When CsAlF₄ [#140] is calculated with DFT-r2SCAN, the mn* parallel to the (001) plane is 0.48 m_0 and the effective electron mass in the c direction is 0.51 m_0.

We ran r2SCAN + SOC on Ba4Mn3TiO12 [R-3m] and found that its magnetic anisotropy energy density is -0.17 MJ/m³ and its magnetic anisotropy ΔE is -0.092 meV per magnetic atom.

We ran DFT-r2SCAN on NiAl5 [I4/mcm] and found that its L* value is 86, its a* coordinate in CIELAB color space is 0.00, its b* value is -2 and its CIELAB chroma C* is 2.

We ran DFT-r2SCAN on LaPdAlN [P4/nmm] and found that its Vzz(La) is -7.33 ×10²¹ V/m², its La quadrupolar asymmetry parameter ηQ is 0.00, its unsigned quadrupole coupling constant (QCC) of La is 36.5 MHz, its max. NQR freq. (La) is 7.82 MHz, its Vzz(Al) is -3.91 ×10²¹ V/m² and its Al quadrupolar asymmetry parameter ηQ is 0.00.

We ran DFT-r2SCAN on Ca₅Rh₃ [#193] and found that its Vzz(Rh) is -6.45 ×10²¹ V/m² and its Rh quadrupolar asymmetry parameter ηQ is 0.53.

When V₆RuRh₅ [#10] is calculated with DFT-r2SCAN, the maximum ρλ over the transport axes is 23.2 ×10⁻¹⁶ Ω m².

When VMoAs₄ [#8] is calculated with DFT-r2SCAN, the shear modulus is 96.1 GPa, the elastic modulus is 233 GPa, the Poisson ratio is 0.21, the mass density is 7.46 g/cc, the inverse volume compressibility is 134 GPa and the universal anisotropy index A^U is 0.17.

When CmTeI [Pmmn] is calculated with r2SCAN+rVV10, the minimum Cm–I interatomic distance is 3.09 Å and the minimum Cm–Te interatomic distance is 3.10 Å.

When Sr₂MnO₃Cl [#129] is calculated with r2SCAN+U, the m(Mn) is 3.35 μ_B.

We ran DFT-r2SCAN on Mg₂PdSi₂ [#12] and found that its Pd 4d PDOS at EF (states/eV/Pd atom) is 0.16 and its Si 3p PDOS at EF (states/eV/Si atom) is 0.38.

We ran DFT-r2SCAN on CaAcZnGa [#216] and found that its N(EF) including spin-orbit coupling is 0.34 per eV per atom.

We ran r2SCAN+rVV10 on K2NaScCl6 [P21/c] and found that its electron effective mass m* is 13.00 m_0.

When ordered TiRhCuIn₀.₅Al₀.₅ [#115] is calculated with DFT-r2SCAN, the Ti 3d PDOS at EF (states/eV/Ti atom) is 1.60, the Rh 4d PDOS at EF (states/eV/Rh atom) is 0.46, the Cu 3d PDOS at EF (states/eV/Cu atom) is 0.28, the In 5s PDOS at EF (states/eV/In atom) is 0.025, the In 5p PDOS at EF (states/eV/In atom) is 0.44 and the Al 3p PDOS at EF (states/eV/Al atom) is 0.46.

When TiFeAl [Pnma] is calculated with DFT-r2SCAN, the Ti 3d PDOS at EF (states/eV/Ti atom) is 0.50, the Fe 3d PDOS at EF (states/eV/Fe atom) is 0.59 and the Al 3p PDOS at EF (states/eV/Al atom) is 0.13.

When Ag₂CoI₄ [#121] is calculated with r2SCAN+U+rVV10, the Vzz(Ag) is -0.79 ×10²¹ V/m², the Ag quadrupolar asymmetry parameter ηQ is 0.00, the Vzz(Co) is 2.00 ×10²¹ V/m², the Co quadrupolar asymmetry parameter ηQ is 0.00, the unsigned quadrupole coupling constant (QCC) of Co is 20.3 MHz and the max. NQR freq. (Co) is 4.35 MHz.

When IrAlSi [#38] is calculated with DFT-r2SCAN, the unscreened plasma energy of the conduction electrons is 4.70 eV, the minimum Drude plasma frequency over polarization directions is 3.59 eV, the first (lowest) plasmon energy is 20.89 eV, the total solar absorptance of an opaque surface is 51 %, the daylight transmission at 10 nm thickness is 30 % and the width of the energy range where the principal components of Re ε differ in sign is 0.00 eV.